PBEsol, from the optical spectrum predicts that rhombohedral KTiO₂ in #166 (wavelength: 633, thickness: 10) has a Drude plasma frequency of 3.47 eV.

r²SCAN, from the optical spectrum predicts that hexagonal Li₄PdPt₃ in #187 has a Drude plasma frequency of 6.81 eV.